First-principles data

Task: estimate the r2SCAN+rVV10 result for a bilayer of MoSSe (S-Mo-Se from the bottom) sliding from AbA BcB to AbA CaC stacking (sites labeled bottom to top, uppercase for anions and lowercase for cations) (remark: not checked against measurements).
Answer: magnitude of the electrostatic potential step across a lone MoSSe layer on this lattice 0.741 V, change in the electrostatic potential step (top vacuum minus bottom vacuum) 106.7 mV, switchable P_2D (half the absolute change in vertical dipole per area) 0.472 pC/m, interlayer binding energy (in AbA BcB stacking) 21.79 meV/Å², sliding barrier (out of AbA BcB stacking) 17.75 meV per unit cell and sliding barrier per area (out of AbA BcB stacking) 1.958 meV/Å²